DFT results

crystal; space group; case; method; remark; result
ZrSnSe2S2; #65; 1 + 1 superlattice; DFT (PBE); doubtful: it includes the strain energy of another functional's geometry; formation enthalpy -0.74 eV atom⁻¹
ordered Ti0.5Hf0.5S2; #65; -; DFT (PBEsol); -; formation enthalpy -1.34 eV atom⁻¹
HfZrS2Te2; #6; -; DFT-LDA; -; average DOS within approximately ±0.4 eV of the Fermi level 0.217 states/eV per atom
Ga2TeSe; -; sheet, two layers, parallel, Se over a hollow; PBE+D3; doubtful; ionization energy 4.66 eV
CsRbSe; #123; 2 + 2 superlattice; PET-OMat-S (machine-learned potential); -; volume per atom 48.0 Å3/atom
Ni2BC; Pbcm; 2 + 2 superlattice; DFT (PBEsol); -; "density 7.339 g/cm3; average distance from each atom to its closest neighbor 1.823 angstrom; a-axis length 6.727 angstrom; unit cell dimension b 7.255 angstrom; c lattice constant 2.600 angstrom; average distance from B to its 2 nearest neighbors 1.765 angstrom"
yttrium orthoniobate; #119; -; DFT (PBE); doubtful; electron band mass 0.48 m0
ScGaAlBP4; #6; 1 + 1 superlattice; PET-OMAD-S (machine-learned potential); -; volume per atom 18.4 Å3/atom
ordered Al0.5In0.5N; #166; -; DFT-LDA; doubtful: it includes the strain energy of another functional's geometry; formation enthalpy -0.68 eV atom⁻¹
Zn2GeSe2S2; #111; 2 + 2 superlattice; PET-MAD-S 1.6+D3(BJ) (machine-learned potential); -; "Hill shear modulus 26.61 GPa; Hill Young's modulus EH 66.81 GPa; Poisson's ratio from the Hill-averaged bulk and shear moduli 0.255; aggregate compressional wave velocity VP 4.236 km s⁻¹; S-wave velocity of the polycrystalline material 2.428 km s⁻¹; elastic-constant Debye temperature TD 285.1 K"
gallium monosulfide; -; nanosheet, two layers, parallel, S over Ga; r²SCAN+D3(BJ); -; ionization energy 6.25 eV
ordered Mg0.5Zn0.5S; #156; -; DFT (PBEsol); -; hole effective mass (harmonic mean over directions) 0.494 m0